Simulation summary

* O10P2SrV2 in Fdd2: r2SCAN+U effective electron mass in the a direction 1.3 m_0, electron mass parallel to the c-axis 3.4 m_0
* Li2NbO3 in C2/m: r²SCAN mean Bader effective charge Q_B of Li 0.90 e, mean Bader effective charge Q_B of Nb 2.34 e, mean Bader effective charge Q_B of O -1.38 e
* Au2Ba5ORh in Cmc21: r²SCAN intraband plasma frequency 1.93 eV, root-mean-square Fermi velocity 3.06 ×10⁵ m/s, ρ·λ 42.9 ×10⁻¹⁶ Ω m², ω_p,min 1.44 eV, Drude plasma energy (maximum over directions) 2.42 eV, resistivity–mean free path product along the best axis 28.1 ×10⁻¹⁶ Ω m²
* Ba5GaPd2 in I4/mcm: r²SCAN density of electronic states at ε_F 0.59 per eV per atom
* Ba(IO3)2 (barium iodate) in C2/c: r²SCAN zz component of the Ba electric-field-gradient tensor in its principal axis system -8.34 ×10²¹ V/m², quadrupole asymmetry parameter for barium 0.60, unsigned quadrupole coupling constant (QCC) of Ba 47.6 MHz, highest Ba NQR frequency 25.2 MHz, zz component of the I electric-field-gradient tensor in its principal axis system -54.7 ×10²¹ V/m², quadrupole asymmetry parameter for iodine 0.08
* LaNaPo2 in R-3m: r2SCAN+rVV10 in-plane (ab) hole effective mass 1.5 m_0, hole effective mass along [001] 0.46 m_0
* CaCo2ZnGe2 in P-3m1: r²SCAN unscreened Drude ħω_p 4.35 eV, minimum unscreened plasma energy over polarizations 2.29 eV, ħω of the lowest plasmon 15.74 eV, Q_LSP (−ε′/ε″) at 633 nm 0.15, solar absorptance of an opaque sample 48 %, light transmittance τ_v of a 10 nm layer 35 %
* Al5SiZr2 in Pbam: r²SCAN mean Bader effective charge Q_B of Zr 0.93 e, mean Bader effective charge Q_B of Al -0.09 e, mean Bader effective charge Q_B of Si -1.42 e